{"formula": "VPt", "sg": "P4/mmm", "case": "-2% biaxial strain in the (001) plane", "xc": "r2SCAN", "calculated energy band gap [eV]": 0.00}
{"formula": "tetragonal ScInOSe2", "sg": "P4/nmm, #129", "xc": "SevenNet-l3i5 (machine-learned potential)", "heat of formation [eV atom⁻¹]": -1.65}
{"formula": "RbAg5", "sg": "P6/mmm", "xc": "rev-vdW-DF2", "remark": "doubtful", "density of states N(E) averaged over approximately EF ± 0.2 eV [states/eV per atom]": 0.250}
{"formula": "tetragonal Ir6SiGe", "sg": "I-42m, #121", "case": "+1.5% [001] uniaxial strain", "xc": "HSE06", "remark": "without LO-TO splitting", "maximum zone-center phonon frequency (no LO-TO splitting) [cm-1]": 399}
{"formula": "β-lead(IV) oxide", "sg": "P4_2/mnm, #136", "case": "+0.75% [100] uniaxial strain", "xc": "PBEsol", "strain energy [meV atom⁻¹]": 0.132, "longitudinal stress in uniaxial tension (+) or compression (−) [GPa]": 0.413}
{"formula": "PdAl4Si", "sg": "R-3m", "xc": "PBEsol", "heat of formation [eV atom⁻¹]": -0.31}
{"formula": "tetragonal Mg3Ti4Al", "sg": "P4/mmm, #123", "case": "cell parameters taken from Mg3Sc4Al", "xc": "PBEsol", "remark": "doubtful", "density of states N(E) averaged over approximately EF ± 0.2 eV [states/eV per atom]": 1.087, "spin polarisation in the vicinity of the Fermi level [%]": 21.08}
{"formula": "orthorhombic Mg5CdS3Se3", "sg": "Pmm2, #25", "xc": "PBEsol+D3(BJ)", "heat of formation [eV atom⁻¹]": -1.30}
{"formula": "GaB4As2P2Sb", "sg": "P1", "xc": "r2SCAN", "heat of formation [eV atom⁻¹]": -0.12}
{"formula": "hexagonal DyAu3Ga2", "sg": "P6/mmm, #191", "xc": "r2SCAN", "highest spin magnetic moment among all atomic sites [Bohr magnetons]": 4.518}
{"formula": "orthorhombic Rb2K2SeS", "sg": "Pmn2_1, #31", "case": "(010) plane strained biaxially by -1%", "xc": "PBEsol", "calculated energy band gap [eV]": 2.12}
{"formula": "orthorhombic Ca2MgPAs", "sg": "Cmc2_1, #36", "xc": "PBEsol", "conduction-band effective mass [m₀]": 0.34}